DFT results

formula  system  functional  remark  quadrupole coupling C_Q of ⁷¹Ga [MHz]  field-gradient asymmetry η
a-In–Ga–Zn–O with cation ratio In:Ga:Zn = 2:1:1  Ga atom (bonded to 4 O; 3.77 Å from the defect) at interstitial H (charge -1; as H on metal; nearest metals Zn at 1.7 Å, Zn at 1.7 Å, In at 2.5 Å, Ga at 3.0 Å and Zn at 3.2 Å)  DFT-r2SCAN  such values missed their lab check; a learned potential made the glass; usually not the lowest form at this charge  22.6  0.67